Simulation summary

1. Ta3Mo intermetallic [Pmma], (100) facet, 6.9 Å film: r2SCAN+SOC electron work function 4.82 eV
2. BaSr intermetallic [P-3m1], (10-10) facet, 7.4 Å film: PBEsol calculated band gap 0.00 eV
3. Pb4S3Se [Pmmn], (100) facet, 10.5 Å film: HSE12 calculated direct gap Eg,dir 0.611 eV
4. Rb2Cs2OBr2 [I4/mmm]: LDA (remark: doubtful: it includes the strain energy of another functional's geometry) ΔH_mix relative to Rb4OBr2 (I4/mmm) and Cs4OBr2 (I4/mmm) -32.08 meV/atom
5. Be3Mn4Si3O12S [P-43n]: r2SCAN (remark: not the ground state) total magnetic moment per atom 0.87 μ_B/atom
6. Hf4ZrCo5 intermetallic [P4/mmm], (110) facet, 6.6 Å film: PBEsol (remark: doubtful) average DOS within approximately ±0.2 eV of the Fermi level 0.734 states/eV per atom
7. Mg3Pt12Ag intermetallic [P4/mmm], neutral V_{Pt} (site 2 of 5), 32-atom cell: OFR2 average DOS within approximately ±0.4 eV of the Fermi level 0.775 states/eV per atom
8. Bi2Te3-type indium sesquitelluride [R-3m]: optB88-vdW average DOS within approximately ±0.2 eV of the Fermi level 0.304 states/eV per atom
9. MnIr3Al2 intermetallic [P-3m1], Ge_{Al}, 1 in 12: SevenNet-0 (machine-learned potential) substitutional energy 1.27 eV
10. tantalum tungsten molybdenum phosphide (TaWMo4P6) [P1], neutral V_{Mo} (site 2 of 4), 36-atom cell: r2SCAN average DOS within approximately ±0.4 eV of the Fermi level 0.368 states/eV per atom
11. VMnCoSi [F-43m], (110) surface, 7.9 Å film: optPBE-vdW electron work function 4.77 eV
12. Sc2SiS [R-3m], (11-20) surface, 5.5 Å film: r2SCAN+rVV10 average DOS within approximately ±0.2 eV of the Fermi level 0.786 states/eV per atom